Simulation summary

crystal  symmetry  system  theory  strain normal to the (0001) plane [%]
wurtzite SiGe  P6<sub>3</sub>mc  +2.4% biaxial strain in the (0001) plane  r²SCAN  -0.539
Zr3Si3N8  R3  +2.4% biaxial strain in the (0001) plane  GGA-PBEsol  -1.153
BiMn2SbO6  R3  +0.75% biaxial strain in the (0001) plane  GGA-PBEsol  -0.628
MoTaS<sub>2</sub>Se<sub>2</sub>  P-6m2  -1.5% biaxial strain in the (0001) plane  PBE+D3(BJ)  0.431
MgI<sub>2</sub>  R-3m  -0.8% biaxial strain in the (0001) plane  PBE+D3(BJ)  0.438
Mn<sub>2</sub>Ti Laves phase  -  -2% biaxial strain in the (0001) plane  GGA-PBEsol  2.038
Ni<sub>3</sub>Co<sub>3</sub>FeMn  R-3m  -1.5% biaxial strain in the (0001) plane  GGA-PBEsol  0.673
hcp Ru  P6<sub>3</sub>/mmc  +1% biaxial strain in the (0001) plane  GGA-PBEsol  -0.554
greenockite (CdS)  -  +0.75% biaxial strain in the (0001) plane  GGA-PBE  -0.673
Mo<sub>2</sub>WHf<sub>2</sub>C<sub>5</sub>  R-3m  -2% biaxial strain in the (0001) plane  GGA-PBEsol  1.961
MoW<sub>2</sub>N<sub>3</sub>  R3  +1.6% biaxial strain in the (0001) plane  GGA-PBEsol  -1.245
HfMoSe4  P-3m1  -0.75% biaxial strain in the (0001) plane  PBE+D3(BJ)  0.289
MoWSe<sub>2</sub>Te<sub>2</sub>  P3m1  -1.5% biaxial strain in the (0001) plane  PBE+D3(BJ)  0.637
2H-MoTe<sub>2</sub>  -  +1% biaxial strain in the (0001) plane  rev-vdW-DF2  -0.511
Al4HfZrC5  R3m  -2% biaxial strain in the (0001) plane  r²SCAN  0.826
SnAu<sub>2</sub>La<sub>2</sub>As  P-6m2  -1% biaxial strain in the (0001) plane  GGA-PBE  1.523
Sn<sub>7</sub>Si<sub>5</sub>  P3m1  -2% biaxial strain in the (0001) plane  GGA-PBE  1.266
NbTa2O6  P-3m1  -1.2% biaxial strain in the (0001) plane  GGA-PBE  1.858
ZrTa5C6  P-3m1  -2% biaxial strain in the (0001) plane  GGA-PBE  1.418
Nb<sub>3</sub>WS<sub>8</sub>  P-6m2  +1% biaxial strain in the (0001) plane  PBE+D3(BJ)  -0.298
MoZrS<sub>4</sub>  P-6m2  +3% biaxial strain in the (0001) plane  rev-vdW-DF2  -1.181
In<sub>6</sub>P<sub>3</sub>As<sub>2</sub>Sb  P3m1  -1% biaxial strain in the (0001) plane  GGA-PBEsol  0.619
Al4Zr2C5  R-3m  +1.5% biaxial strain in the (0001) plane  r²SCAN  -0.586
V<sub>2</sub>ZrSSe<sub>5</sub>  P3m1  -1.2% biaxial strain in the (0001) plane  PBE+D3(BJ)  0.791
Ti3Ta2Nb3C4  P3m1  +2.4% biaxial strain in the (0001) plane  r²SCAN  -1.061
Mg<sub>2</sub>GeSiO<sub>6</sub>  R3  -1% biaxial strain in the (0001) plane  GGA-PBEsol  0.516
In3GaTe2Se2  P3m1  -0.5% biaxial strain in the (0001) plane  PBE+D3(BJ)  0.301
Rh<sub>2</sub>PtRu<sub>3</sub>  P3m1  -1% biaxial strain in the (0001) plane  LDA  0.720
ScGaN2  R-3m  +0.5% biaxial strain in the (0001) plane  GGA-PBE  -0.221
β-quartz SiO<sub>2</sub>  -  +3% biaxial strain in the (0001) plane  GGA-PBE  -3.677
Co<sub>5</sub>Y  P6/mmm  +2.25% biaxial strain in the (0001) plane  GGA-PBEsol  -1.865
ZnPbSiS<sub>4</sub>  R3m  -1.5% biaxial strain in the (0001) plane  PBE+D3(BJ)  0.580